At the PBEsol level, orthorhombic Li12Mn4SO11 (Amm2) (remark: not the ground state) shows a magnetic moment per atom of 0.56 μ_B/atom.
At the RPBE level, a sheet of WMoS4 (under an in-plane biaxial strain of +0.75%) shows an E_vac − E_VBM of 5.55 eV.